First-principles data

Crystal	Case	Method	Remark	Result
bare Ru(0001)	reaction SiMe2(tBu)(NMe2) → SiMe2(tBu)* + NMe2* (SiMe2(tBu)(NMe2) = (tert-butyl)(dimethylamino)dimethylsilane), 1.01 nm² cell	r2SCAN+rVV10	crowded by its periodic images	Si-N distance at the transition state (a bond that the reaction breaks) 2.07 Å; lower bound on the transition state's imaginary frequency 60 cm-1
bare TiN(100)	reaction SiMe3Cl → SiC3H9* + Cl* (SiMe3Cl = chlorotrimethylsilane), 1.16 nm² cell	r2SCAN+rVV10	its electronic state is in doubt	Si-N distance at the transition state (a bond that the reaction forms) 2.41 Å; Si-Cl distance at the transition state (a bond that the reaction breaks) 2.32 Å; lower bound on the transition state's imaginary frequency 197 cm-1
α-cristobalite SiO$_{2}$(101) surface with 4.9 Si-H groups per nm²	reaction Si-H* + SiMe3(NMe2) → Si-NMe2* + SiHMe3 (SiMe3(NMe2) = (dimethylamino)trimethylsilane), lateral cell area: 1.63 nm²	r2SCAN+rVV10	-	Si-N distance at the transition state (a bond that the reaction forms) 1.82 Å; Si-H distance at the transition state (a bond that the reaction forms) 1.63 Å; Si-H distance at the transition state (a bond that the reaction breaks) 1.79 Å; Si-N distance at the transition state (a bond that the reaction breaks) 2.15 Å; lower bound on the transition state's imaginary frequency 124 cm-1; zero-point correction to the transition-state energy (relative to the separated reactants) 0.08 eV
clean copper (111) surface	reaction SiMe2(NMe2)2 → SiMe2(NMe2)* + NMe2* (SiMe2(NMe2)2 = bis(dimethylamino)dimethylsilane), lateral cell area: 0.88 nm²	r2SCAN+rVV10	crowded by its periodic images	Si-N distance at the transition state (a bond that the reaction breaks) 2.36 Å; lower bound on the transition state's imaginary frequency 76 cm-1
pristine Au(111) surface	reaction SiMe3(NMe2) → SiMe3* + NMe2* (dissociative adsorption), 1.16 nm² slab cell	r2SCAN+rVV10	-	Si-N distance at the transition state (a bond that the reaction breaks) 2.52 Å; lower bound on the transition state's imaginary frequency 119 cm-1
hydrogen-terminated silicon (110) surface with one H atom on each topmost Si	reaction Si-H* + SiMe3(NMe2) → Si-NMe2* + SiHMe3 (SiMe3(NMe2) = (dimethylamino)trimethylsilane), lateral cell area: 1.25 nm²	r2SCAN+rVV10	-	Si-N distance at the transition state (a bond that the reaction forms) 1.91 Å; Si-H distance at the transition state (a bond that the reaction forms) 1.67 Å; Si-H distance at the transition state (a bond that the reaction breaks) 1.99 Å; lower bound on the transition state's imaginary frequency 185 cm-1
β-Si$_{3}$N$_{4}$(0001) with mixed NH$_{2}$ (6.0 per nm²) and NH (6.0 per nm²) termination	reaction N-H* + N-SiHCl2* → (N)2SiHCl* + HCl (later ligand exchange; following N-H* + SiHCl3 → N-SiHCl2* + HCl; the grafted Si is bonded to one NH of the surface), 1.50 nm² slab cell	r2SCAN+rVV10	the saddle covers only a later part of the step	Si-N distance at the transition state (a bond that the reaction forms) 1.99 Å; N-H distance at the transition state (a bond that the reaction breaks) 1.39 Å; Si-Cl distance at the transition state (a bond that the reaction breaks) 3.89 Å; lower bound on the transition state's imaginary frequency 1085 cm-1
clean tungsten (110) surface	reaction SiMe2(NMe2)2 → SiMe2(NMe2)* + NMe2* (SiMe2(NMe2)2 = bis(dimethylamino)dimethylsilane), lateral cell area: 1.13 nm²	r2SCAN+rVV10	crowded by its periodic images	Si-N distance at the transition state (a bond that the reaction breaks) 2.40 Å; lower bound on the transition state's imaginary frequency 85 cm-1